Calculated properties

[RPBE//r2SCAN+rVV10] TiN(111) with a full monolayer of O at the next-layer N lattice sites and 1/3 ML H bonded to O, reaction O-H* + RuCpEt(CO)2 → O-Ru(C5H5)(CO)2* + C2H6 (RuCpEt(CO)2 = dicarbonyl(cyclopentadienyl)(ethyl)ruthenium), 0.93 nm² surface unit cell (remark: not checked against measurements): energy of the separated products relative to the separated reactants = 0.09 eV
[RPBE//rev-vdW-DF2] F-transfer step from adsorbed CF2 to the Ir(111) surface, CF2* → CF* + F* (remark: not checked against measurements): reaction energy with each species adsorbed separately = -0.56 eV